According to MACE-MPA-0 (machine-learned potential), In substituting for Ga (In$_{\mathrm{Ga}}$) (site 1 of 3) in Ga$_6$P$_3$Sb$_2$As [P1] (1-in-18 replacement) has a substitution energy of 0.43 eV.
At the r2SCAN level, ordered Hf$_{0.2}$Zr$_{0.8}$O$_2$ [I4/m] shows a calculated widest gap near the Fermi level of 3.884 eV and a calculated gap between filled and empty levels of 3.884 eV.
At the rev-vdW-DF2 level, a neutral Ta vacancy defect (Vac$_{\mathrm{Ta}}$) in TaMoS$_3$Se [P3m1] (supercell of 24 atoms) shows a density of states within about 0.4 eV of the Fermi level of 0.325 states/eV per atom.
According to PBE, the (11-20) facet of ordered Ga$_{0.5}$Al$_{0.5}$Sb [R3m] (film 13.2 angstroms in thickness) has a surface energy of 0.50 J/m².